Simulation summary

- IrCo$_2$Ni (P2$_1$/m, No. 11): PBEsol volume 11.5 Å³ per atom
- YAg$_2$AlH$_8$ (I$\bar{4}$, No. 82): PBE calculated band gap 0.62 eV